Relaxed structures from a DFT study of ZrCp(NMe2)3 adsorbed on amorphous SiO2 with 4.1 OH per nm²

They can include metastable forms and reference structures, such as a clean host or a free molecule. Learned potentials proposed many of the starting structures, and made any amorphous part.

A slab (C11H35N3O60Si29Zr), relaxed in r2SCAN+rVV10 with the first 34 atoms held:
139
Lattice="12.0481 0 0 -0.1842 12.0409 0 0 0 35" pbc="T T F"
H 6.495 8.504 5
H 1.397 2.37 5.221
H 5.891 4.253 5.189
H 11.44 11.547 5.236
O 0.269 11.591 5.618
O 0.771 2.226 5.933
O 8.161 3.645 6.092
H 10.633 4.226 6.212
Si 6.606 3.958 6.436
Si 6.571 8.685 6.449
Si 0.771 0.764 6.654
O 7.192 10.182 6.744
H 2.94 4.14 6.884
Si 9.444 3.98 7.027
O 5.941 2.668 7.147
O 7.549 7.546 7.092
O 5.076 8.57 7.086
O 2.237 0.405 7.21
O 6.488 5.182 7.481
O 9.145 0.083 7.704
O 11.695 0.874 7.784
O 9.067 5.368 7.81
O 3.884 10.753 7.875
O 9.703 2.679 7.951
Si 7.654 6.183 7.968
Si 7.948 10.878 8
Si 3.326 0.06 8.346
Si 10.2 1.178 8.301
Si 4.285 9.267 8.312
O 8.806 9.659 8.647
O 2.967 8.441 8.835
O 6.863 11.426 9.101
O 5.329 9.28 9.562
O 2.308 11.819 9.685
Si 3.019 4.302 8.332
O 3.031 5.897 8.468
O 4.473 1.162 8.662
Si 5.368 2.513 8.669
O 4.384 3.742 8.993
O 1.804 3.614 9.158
O 7.306 6.415 9.533
Si 2.852 7.024 9.582
O 6.532 2.615 9.81
O 10.357 1.093 9.901
Si 9.195 9.452 10.209
O 1.419 6.786 10.294
O 11.718 3.28 10.538
O 10.69 9.965 10.459
O 4.135 7.043 10.589
Si 1.281 3.331 10.667
O 8.994 7.941 10.701
Si 7.12 11.486 10.704
O 9.05 3.172 10.796
Si 10.46 2.353 10.922
Si 4.97 8.408 10.916
O 7.997 0.851 11.013
Si 7.619 2.418 11.003
Si 7.654 7.062 10.969
Si 1.996 0.296 11.127
O 8.178 10.342 11.105
O 1.938 1.929 11.208
O 0.318 11.796 11.335
O 6.41 7.99 11.502
O 1.658 4.577 11.66
Si 1.157 6.138 11.769
Si 11.454 10.544 11.754
O 5.887 11.359 11.75
O 3.997 9.282 11.864
O 7.927 6.014 12.158
H 4.108 4.762 12.309
O 11.701 6.228 12.341
O 0.322 9.326 12.273
O 2.749 11.649 12.265
O 10.763 1.796 12.404
O 7.127 2.709 12.516
O 1.985 7.17 12.739
O 10.377 11.157 12.829
Si 3.366 10.306 12.948
H 3.109 2.748 13.284
H 5.555 4.761 13.322
C 4.502 5.067 13.285
H 4.443 6.153 13.338
Si 10.341 0.629 13.431
Si 1.179 8.46 13.354
H 7.952 10.255 13.409
Si 5.966 11.282 13.4
Si 8.314 6.404 13.712
O 9.683 7.285 13.657
O 8.796 0.91 13.789
Si 7.451 1.837 13.877
Si 11.17 6.634 13.875
O 2.289 9.52 13.879
O 7.101 10.21 13.864
O 4.553 10.736 13.945
O 6.294 0.713 14.03
H 4.692 2.575 14.068
C 3.692 3.004 14.177
H 6.999 8.169 14.176
N 3.742 4.447 14.358
O 7.117 7.239 14.417
O 0.115 7.862 14.404
O 8.602 5.06 14.574
O 11.295 0.757 14.74
H 9.605 5.034 14.805
H 0.942 2.966 14.876
O 11.122 5.412 14.86
H 4.265 8.176 14.899
H 3.214 2.508 15.029
H 7.818 3.698 14.997
O 7.412 2.805 15.146
H 11.259 11.988 15.232
H 4.913 6.639 15.42
H 0.428 5.032 15.708
C 4.318 7.507 15.764
C 0.659 3.084 15.92
H 11.629 2.934 15.99
Zr 3.205 5.095 16.206
N 3.007 7.104 16.242
N 1.005 4.446 16.379
H 2.202 9.035 16.417
H 1.166 2.33 16.525
H 4.918 7.988 16.549
H 5.188 2.588 16.606
H 6.278 4.989 16.917
C 2.331 8.122 17.008
C 4.797 3.365 17.245
H 1.338 7.779 17.301
C 5.376 4.645 17.404
H 11.329 4.668 17.572
C 0.367 4.7 17.686
H 2.898 8.39 17.913
C 3.623 3.322 18.026
H 2.958 2.476 18.126
H 0.65 5.684 18.061
C 4.582 5.378 18.327
H 0.678 3.943 18.408
C 3.499 4.565 18.707
H 4.768 6.388 18.661
H 2.717 4.837 19.399

A slab (C11H35N3O60Si29Zr), relaxed in r2SCAN+rVV10 with the first 34 atoms held:
139
Lattice="12.0481 0 0 -0.1842 12.0409 0 0 0 35" pbc="T T F"
H 6.495 8.504 5
H 1.397 2.37 5.221
H 5.891 4.253 5.189
H 11.44 11.547 5.236
O 0.269 11.591 5.618
O 0.771 2.226 5.933
O 8.161 3.645 6.092
H 10.633 4.226 6.212
Si 6.606 3.958 6.436
Si 6.571 8.685 6.449
Si 0.771 0.764 6.654
O 7.192 10.182 6.744
H 2.94 4.14 6.884
Si 9.444 3.98 7.027
O 5.941 2.668 7.147
O 7.549 7.546 7.092
O 5.076 8.57 7.086
O 2.237 0.405 7.21
O 6.488 5.182 7.481
O 9.145 0.083 7.704
O 11.695 0.874 7.784
O 9.067 5.368 7.81
O 3.884 10.753 7.875
O 9.703 2.679 7.951
Si 7.654 6.183 7.968
Si 7.948 10.878 8
Si 3.326 0.06 8.346
Si 10.2 1.178 8.301
Si 4.285 9.267 8.312
O 8.806 9.659 8.647
O 2.967 8.441 8.835
O 6.863 11.426 9.101
O 5.329 9.28 9.562
O 2.308 11.819 9.685
Si 3.014 4.298 8.328
O 3.022 5.893 8.466
O 4.474 1.162 8.663
Si 5.365 2.515 8.666
O 4.376 3.739 8.993
O 1.793 3.599 9.138
O 7.315 6.415 9.536
Si 2.849 7.022 9.577
O 6.538 2.635 9.793
O 10.362 1.098 9.902
Si 9.195 9.466 10.213
O 1.411 6.783 10.284
O 10.686 9.989 10.476
O 11.735 3.269 10.574
O 4.133 7.037 10.586
Si 1.3 3.317 10.656
O 8.998 7.953 10.704
Si 7.115 11.494 10.705
O 9.057 3.177 10.799
Si 10.462 2.348 10.938
Si 4.971 8.403 10.913
O 7.984 0.867 10.997
Si 7.618 2.435 10.99
Si 7.662 7.069 10.968
Si 2.006 0.288 11.134
O 8.174 10.354 11.104
O 1.968 1.925 11.204
O 0.326 11.805 11.36
O 6.411 7.984 11.499
O 1.716 4.572 11.632
O 5.882 11.366 11.749
Si 1.179 6.123 11.758
Si 11.436 10.569 11.782
O 3.998 9.274 11.862
O 7.948 6.028 12.163
O 0.289 9.334 12.305
O 2.757 11.632 12.268
O 10.737 1.795 12.427
O 11.738 6.151 12.367
O 7.096 2.743 12.491
O 1.996 7.175 12.715
O 10.365 11.192 12.846
H 4.269 5.661 12.907
Si 3.372 10.29 12.956
H 4.211 3.903 13.144
Si 1.178 8.459 13.343
Si 5.949 11.312 13.4
Si 10.267 0.648 13.469
H 2.02 3.176 13.463
H 7.997 10.415 13.548
C 4.542 4.843 13.584
O 8.696 0.892 13.734
H 5.635 4.818 13.657
Si 8.349 6.432 13.708
O 9.749 7.252 13.657
Si 7.385 1.865 13.853
Si 11.216 6.575 13.898
O 2.298 9.496 13.883
O 7.107 10.282 13.896
O 4.559 10.718 13.95
O 6.198 0.767 13.995
H 7.072 8.247 14.144
C 2.047 2.715 14.436
O 7.187 7.32 14.399
O 0.167 7.805 14.412
H 4.106 1.848 14.536
O 8.585 5.087 14.592
O 11.004 0.762 14.896
H 11.922 1.049 14.948
N 3.948 5.031 14.889
H 9.562 5.029 14.851
O 11.174 5.381 14.921
H 3.894 7.154 14.918
C 3.153 2.044 15.008
H 7.777 3.711 14.999
O 7.368 2.821 15.131
H 0.07 3.287 15.267
C 1.016 2.776 15.399
C 4.313 6.311 15.484
H 5.397 6.44 15.542
H 0.365 5.504 16.044
C 2.797 1.657 16.323
Zr 2.858 4.171 16.328
H 1.883 7.368 16.323
H 3.928 6.391 16.518
C 1.479 2.103 16.567
N 1.027 5.512 16.87
H 3.428 1.119 17.015
C 1.361 6.919 17.165
H 5.734 4.977 17.296
H 0.45 7.498 17.338
H 0.917 1.953 17.477
H 11.872 3.99 17.704
C 0.222 4.964 17.98
N 3.969 4.107 18.059
H 1.993 6.969 18.055
C 5.369 4.475 18.191
H 11.427 5.627 18.194
H 5.996 3.586 18.343
H 0.832 4.871 18.881
H 2.489 3.038 19.114
H 5.524 5.143 19.05
C 3.525 3.369 19.224
H 4.146 2.478 19.4
H 3.577 3.988 20.131
